{"formula": "monoclinic Au2InGaSe2Te2", "sg": "C2", "xc": "B3LYP", "calculated smallest direct gap [eV]": 0.464}